Computed values

Al3As2CuSe2 (P-4m2) was studied in r²SCAN, where its atomic volume equals 22.2 Å³ per atom.
Cs2Pt3Se4 (Fmmm) was studied in r²SCAN, where its net spin moment equals 0.00 Bohr magnetons per atom.
Within DD-r2SCANH with spin-orbit coupling, K2Pd3S4 (Fddd) is found to have a lowest direct band-to-band transition energy minus band gap in DD-r2SCANH of 0.05 eV.
Within r2SCAN+rVV10, AsCuGeSe (Pca21) is found to have a net spin moment of 0.00 Bohr magnetons per atom.